DFT results

Formula  Symmetry  Method  Magnetization [T]  DOS spin polarization at EF [%]
Fe4 Mo1 Ta1  F-43m  DFT (r2SCAN)  1.43  -6